[r2SCAN+rVV10] AgAsSe2 [R-3m] (remark: doubtful: the gap is so narrow that the bands may be crossed or inverted): calculated band gap = 0.04 eV; vs experiment: AgAsSe2 (rocksalt (B1), Fm-3m): band gap 0.9 eV
[MACE-MPA-0 (machine-learned potential)] Sc3GaO6 [No. 146]: atomic volume = 11.5 Å^3/atom